DFT results

compound & method & remark & log10 of the thermal desorption rate constant k_des in s⁻¹ at 200 °C & log10 of the thermal desorption rate constant k_des in s⁻¹ at 300 °C & log10 of the thermal desorption rate constant k_des in s⁻¹ at 400 °C \\
\hline
CH3CH(CH3)CH3 adsorbed on Al-terminated D023-ZrAl3(110) & detailed balance with unit sticking on optB88-vdW//rev-vdW-DF2 & the same calculation in rev-vdW-DF2 missed its lab check on binding energies & 10.9 & 11.5 & 11.9 \\